Na₅(N₃)Cl₄ (R3̄m) by a fit to the RPA's screening (on r2SCAN's bands) -> screening parameter 1.26 Å⁻¹
wurtzite LiCl by a fit to the RPA's screening (on r2SCAN's bands) -> screening parameter 1.24 Å⁻¹
ZnSe (P4/nmm) by a fit to the RPA's screening (on r2SCAN's bands) -> screening parameter 1.24 Å⁻¹
pyrite-type ZnS₂ by a fit to the RPA's screening (on r2SCAN's bands) -> screening parameter 1.34 Å⁻¹
Li₂PbZrF₈ (I4̄) by a fit to the RPA's screening (on r2SCAN's bands) -> screening parameter 1.39 Å⁻¹
Cd2Br3 (P-3m1) by a fit to the RPA's screening (on r2SCAN's bands) -> screening parameter 1.20 Å⁻¹
CsCaSb (P4/nmm) by a fit to the RPA's screening (on r2SCAN's bands) -> screening parameter 1.08 Å⁻¹
LiGe₂N₃ (Cmc2₁) by a fit to the RPA's screening (on r2SCAN's bands) -> screening parameter 1.39 Å⁻¹